We ran DFT-PBEsol on AuCu₂In in P3̄m1, No. 164 and found that its B0 is 116 GPa.
We ran DFT-PBEsol on IO₃Rb in R3m, No. 160 and found that its stiffness matrix element C44 is 18.46 GPa, its polycrystalline longitudinal sound velocity is 3.269 km s⁻¹, its polycrystalline shear wave velocity is 1.935 km s⁻¹ and its θD from the mean sound velocity is 244.1 K.
We ran HSE06@PBE on O₃SiZn in R3̄c, No. 167 and found that its calculated minimum vertical band gap is 4.876 eV.
When hcp Ag (starting from hexagonal close packing) is calculated with SCC-DFTB (tight binding), the mean density of states in a window of roughly ±0.2 eV centred on EF is 0.354 states/eV per atom, the Fermi-surface average of vF is 10.76 10⁵ m/s and the energy relative to fcc is -1.00 meV atom⁻¹.
We ran DFT-PBEsol on AlAs₂B in R3m, No. 160 (+0.8% biaxial strain parallel to (0001)) and found that its (0001) out-of-plane strain is -0.310 %.
When YSi2 (phase not stated) is measured, the resistivity is 69 μΩ cm (298 K). When YSi2 in R-3m is calculated with DFT-PBEsol, the e-ph resistivity at room temperature (I ∥ ab) is 12.27 uOhm cm, the c-axis electron-phonon resistivity at room temperature is 24.84 uOhm cm, the electron-phonon coupling constant λ is 0.241 and the electron mean free path at room temperature is 11.26 nm.
When FeSi-type ReSi is calculated with DFT (LDA), the lowest zone-centre optic mode frequency (negative when imaginary) is 129.9 cm-1.
We ran DFT (r2SCAN) on Al₃IrNiPt in P4mm, No. 99 and found that its lowest zone-centre optic mode frequency (negative when imaginary) is 74.98 cm-1, its e-ph resistivity at room temperature (I ∥ ab) is 12.84 uOhm cm, its c-axis electron-phonon resistivity at room temperature is 13.29 uOhm cm, its electron-phonon coupling constant λ is 0.428 and its electron mean free path at room temperature is 17.31 nm.